Formula, Symmetry, Case, Method, Remark, Result
LuCoIrGe₂, I-4m2, (001)-plane biaxial strain: +0.75%, GGA-PBEsol, -, lowest optical-branch frequency at the BZ center (negative for an imaginary mode) 89.58 1/cm
MgCdSi₂Sb₃As, P1, -, GGA-PBEsol, doubtful, electron band mass 0.08 m₀
In6AlAs6Sb, R3m, -, MACE-MPA-0 (machine-learned potential), without LO-TO splitting, highest Γ-point phonon frequency 319 1/cm
Mo₃CuAl₂, P2/m, -, HLE17, -, density of states N(E) averaged over approximately EF ± 0.2 eV 0.574 states/eV per atom